First-principles data

According to HSE06 hybrid DFT, Ti3TaIn2 (P-3m1) (remark: doubtful: it includes the strain energy of another functional's geometry) has an enthalpy of formation of -0.15 eV per atom.
At the DFT (PBEsol) level, the (11-20) surface plane of NiCo<sub>2</sub>Ru<sub>3</sub> (P3m1) (7.9 Å film) shows a density of states within about 0.2 eV of the Fermi energy of 1.292 states/eV per atom, a spin polarization near the Fermi level of -34.91 % and a largest single-site spin moment (m<sub>max</sub>) of 1.932 Bohr magnetons.
According to RS-DDH, Ba substituting for Sr in SrPdBi2O6 (R3) (1 in 4) (remark: doubtful: the cells may differ in a second way, such as a distortion that only some of them made, so their differences needn't come from the stated change) has a calculated widest DOS gap near the Fermi level E<sub>F</sub> of 2.177 eV and a calculated occupied-unoccupied gap of 2.177 eV.
According to PBEsol+DMFT, TiCrAgS<sub>4</sub> (I2<sub>1</sub>2<sub>1</sub>2<sub>1</sub>) has a long-time d-shell moment in the paramagnet (maximum over sites) of 3.132 Bohr magnetons and a largest instantaneous d-electron local moment of 3.348 Bohr magnetons.
At the HSE12s level, the (001) surface plane of Ga<sub>4</sub>La<sub>9</sub> (I4/m) (7.6 Å film) (remark: doubtful: it includes the strain energy of another functional's geometry) shows a surface energy σ of 0.85 J/m².
According to DFT (PBEsol), a neutral Ir vacancy in BaIr2Ga9 (P6/mmm) (24-atom cell) has a density of states within about 0.4 eV of the Fermi energy of 0.336 states/eV per atom.
At the HSEsol level, the (010) surface plane of Mg<sub>6</sub>SSe<sub>5</sub> (C2/m) (5.7 Å film) shows an electron affinity of 4.14 eV.
According to MS2, Rh<sub>2</sub>W<sub>3</sub>MoTi<sub>6</sub> (I4mm) has a calculated energy band gap of 0.00 eV.